Compound & Symmetry & Case & experimental value & Method & Result \\
\hline
Al$_2$SiS & I-42d & +2% strain along the [100] axis, no transverse cell relaxation & - & HSE06 hybrid DFT & calculated E$_{gap}$ 1.82 eV \\
NiO & R-3m & - & ordered moment 2 μB (rhombohedral, for Ni, neutron diffraction) & r²SCAN+SOC & largest local magnetic moment (spin contribution) 1.545 Bohr magnetons; maximum on-site orbital magnetic moment (absolute value) 0.077 Bohr magnetons \\